First-principles data

Crystal, Space group, System, Method, Remark, Electron affinity [eV], experimental value
MoS2, -, "two-dimensional structure, with +1.2% equibiaxial strain applied in the sheet plane", DFT-LDA, -, 4.5, -
PtPdTe4, P21/c, "(001) surface, 6.6 Å film", GGA-PBEsol, -, 4.6, -
B1 MgS(001), -, slab thickness = 7.8 Å, GGA-PBE, -, 2.8, -
InAl2Sb3, Imm2, "(100) surface, 4.4 Å film", r2SCAN meta-GGA, -, 3.6, -
rock-salt ScN, Fm-3m, "(001) surface, 20.3 Å film", PBE0, -, 2.9, -
Hf2ZrS2Se4, -, "substitutional Nb on the Hf site (next to 1 S and 5 Se) in a sheet, 1/6 substitution", HSE06 hybrid DFT, -, 5.1, -
ordered CuIn0.5Al0.5O2(10-10), P-3m1, slab thickness = 13.3 Å, r2SCAN+D3(BJ)-ATM, -, 4.2, -
diamond (C), -, "(111)-oriented surface, 14.4 Å film with H-terminated surfaces", MS2, -, 0.6, -
AgP2VSe6, C2, "sheet, 1 layer", HSE03, doubtful: this k-mesh is coarse for a metal, 4.7, -
PbBr2, P63mc, "two-dimensional structure, 4 monolayers", rev-vdW-DF2, doubtful, 4.5, -
SrHBr(100), P4/nmm, slab thickness = 8.4 Å, HSE06@PBE, -, 1.3, -
2H-Si(11-20), -, 3.8 Å film with H-terminated surfaces, PW91, -, 2.6, -
rhombohedral Bi2Se3, R-3m, "sheet, 1 layer", DFT-LDA, -, 5.1, -
MgPb4SnS6(110), P2/m, slab thickness = 3.6 Å, HSE06 hybrid DFT, -, 3.3, -
B1 ZnO(001), -, slab thickness = 10.7 Å, PBE0@PBE, -, 3.6, "ZnO (wurtzite, P63mc): electron affinity 4.35 eV"
BiSbTe3, R3m, "two-dimensional structure, 3 monolayers", PBE+D3, doubtful, 4.2, -
Ba2OS(11-20), P3m1, slab thickness = 6.9 Å, HSE06@PBE, -, 1.6, -
ordered Sn0.5Si0.5O2(010), Cmmm, slab thickness = 9.8 Å, GGA-PBE, -, 5.8, -
ZnSiN2(11-20), R3m, slab thickness = 4.6 Å, vdW-DF-cx, -, 4.5, -
Ga2AlPSb2(11-20), P3m1, slab thickness = 6.3 Å, GGA-PBEsol, -, 4.9, -
CdMnBr2Cl2, -, two-dimensional structure, HSE06 hybrid DFT, -, 3.5, -
Al2O3, -, "(0001) surface slab, approx. thickness 9 Å, Ga instead of the outermost Al", GGA-PBEsol, -, 2.4, -
NaCl-type BaO(110), -, slab thickness = 6.0 Å, PBE+D4, -, 1.6, "BaO (Fm-3m): electron affinity 0.6 eV (approximate, oxide cathode, photoemission and absorption thresholds)"
ordered Ga0.5Al0.5N(11-20), R3m, slab thickness = 9.5 Å, HSE06@PBE, -, 3.4, -
SnBi2Te4, -, sheet, WC, -, 4.3, -
Sb2Te3, R-3m, "sheet, 1 layer", DFT-LDA, -, 4.5, -
MgZnO2, C2/m, "(010) surface, 4.5 Å film", vdW-DF-cx, -, 3.8, -
zincblende SnC(110), -, 7.1 Å film with H-terminated surfaces, PBE+D3(BJ), -, 2.4, -
ordered MgS0.5Te0.5(010), Cm, slab thickness = 6.5 Å, GGA-PBE, -, 3.1, -
chalcopyrite ZnSnP2, I-42d, "(110) surface, 5.9 Å film", DFT-LDA, -, 5.3, "ZnSnP2 (chalcopyrite, I-42d): electron affinity 4.25 eV"
ordered Sn0.25Si0.75(010), Fmm2, 14.4 Å film with H-terminated surfaces, GGA-PBE, -, 3.8, -
zincblende AlP(110), -, slab thickness = 9.7 Å, PBE0@PBE, -, 4.3, -